Computed values

Crystal & Symmetry & System & Method & Remark & Harmonic average of the effective mass of holes over crystal directions [mₑ] \\
\hline
BaSrTiSnO$_6$ & P4mm & 1/1 superlattice & PBEsol+U & doubtful & 1.108 \\
HfGeSi$_4$C$_6$ & P3m1 & 1/1 superlattice & PBEsol & - & 0.631 \\
RbAu$_3$PBr & P3m1 & - & AM05 & doubtful: the gap is so narrow that the bands may be inverted & 0.351 \\
HCdOCl & P63mc & - & r2SCAN & doubtful & 1.792 \\
InGaO$_3$ II & - & - & WC & - & 1.535 \\
ScInN$_2$ & P3m1 & 4/4 superlattice & revPBE & - & 1.085 \\
cubic LaAlO3 & Pm-3m & - & r2SCAN & doubtful & 0.913 \\
In$_4$P$_2$SbAs & P$\bar{4}$m2 & 1/1 superlattice & r2SCAN & doubtful: the gap is so narrow that the bands may be inverted & 0.058 \\